Calculated properties

According to HSE06, the complex formed by a substitutional Sn dopant and N at an interstitial site in diamond cubic Si (space group #227) (charge 0, spin 1/2, about Cs symmetry, nucleus: Si with 1 N at 1.76 Å and 3 Si at 2.33 to 2.44 Å, 3.05 Å from the atom with the most spin) (remark: sensitive to the k-mesh; the isotropic part lacks core polarization) has an isotropic part of the ²⁹Si hyperfine tensor of -43.1 MHz and an A_dip(²⁹Si) (A∥ = A_iso + 2A_dip) of -0.67 MHz.